According to PBEsol + Boltzmann transport with electron-phonon scattering, B2 BeRh (remark: the same calculation in r2SCAN missed its lab check) has a phonon-limited electrical resistivity at 295 K of 5.95 μΩ-cm and a phonon-limited electron mean free path at 295 K, calculated as ρλ divided by the phonon-limited resistivity of 8.78 nm.

According to r2SCAN+rVV10, a surface O atom (bonded to H and Si, and to Al of the adsorbate; donating an H bond to O; 0.1 Å below the adsorbate-free surface's top heavy atom) beside the adsorbed product of the step O-SiMe3* + AlMe3 → O-AlMe2* + SiMe4 (earlier: SiMe3(NMe2) binds at O-H and loses NMe2 as HNMe2) on (101) surface of α-cristobalite SiO2 with a single-silanol density of 4.9 nm⁻² (θ = 0.61 nm⁻²) (remark: the product may have lower forms) has a bond distance R(O–H) of 0.98 Å, a bond distance R(O–Si) of 1.68 Å, a substrate–adsorbate bond distance d(O–Al) of 1.99 Å and a length of the hydrogen bond donated to oxygen, measured between H and the acceptor of 2.16 Å.

According to r2SCAN-D4//PBE0-D3(BJ), the gas-phase reaction Mg(acac)2(NH2Me) → Mg(acac)2 + MeNH2 (acac: acetylacetonato) (remark: not checked against measurements) has a bond dissociation enthalpy at 298 K of 62.8 kJ/mol.

According to r2SCAN+rVV10//rev-vdW-DF2, the reaction Ru(CH2CHCHCH2)(PhEt)* → Ru(CH2CHCCH2)(PhEt)* + H* on Ru(10-15) (PhEt: ethylbenzene) (remark: this method puts whole depositions too far uphill) has a reaction energy relative to isolated adsorbed species, without coadsorbate interactions of -1.62 eV.

According to HSE06-D3(BJ)//r2SCAN+rVV10, the reaction O-H* + RuCpEt(CO)2 → O-Ru(C5H5)(CO)2* + C2H6 (RuCpEt(CO)2 = dicarbonyl(cyclopentadienyl)(ethyl)ruthenium) on amorphous WO3 with 4.1 OH per nm² (a model of tungsten's native oxide) (1.46 nm² cell) (remark: r2SCAN+rVV10 missed its lab check on barriers; a lower path may exist; one patch of a glass that a learned potential made) has a transition-state energy relative to the adsorbed state of 0.77 eV and an E_TS − E(separated reactants) of -0.18 eV.

At the r²SCAN level, wurtzite AlN with Y on 8.33% of the cation sites, with the dopants filling adjacent basal planes in turn (stress-free, Al44Y4N48 cell) (remark: the same calculation in r2SCAN+rVV10 missed its lab check) shows an ε_xx^∞ (x ⊥ c) of 4.51 and a high-frequency dielectric constant parallel to the c axis of 4.58.

At the r2SCAN ΔSCF level, the vacancy-aluminum pair (V_N–Al_Si) in beta-silicon nitride (charge +2, on the N site with 3 Si at 1.73 Å, atom: N with 2 Si at 1.72 Å and 1 Al at 1.76 Å, 1.8 Å from the defect) (remark: such values missed their lab check) shows a ΔE_B(N 1s) relative to the same site in the perfect lattice of 0.51 eV, a N 1s BE shift referenced to the mean over N sites in the pristine host of 0.61 eV, an initial-state term of ΔE_B(N 1s) (defective minus perfect crystal, same site) of 0.54 eV and a ΔE_B(N 1s) due to final-state effects (vs. the same site in the pristine host) of -0.03 eV.

According to DFT-LDA, wurtzite GaN alloyed with Ca and Hf at 16.7% and 16.7% of the cation sites, respectively ((0001) thin film under 0% biaxial strain, one quasirandom Ga32Ca8Hf8N48 supercell, monodomain state) (remark: not checked against measurements) has a C11 of 251 GPa, a C12 of 130 GPa, a C13 of 118 GPa, a C33 of 221 GPa and a C44 of 65 GPa.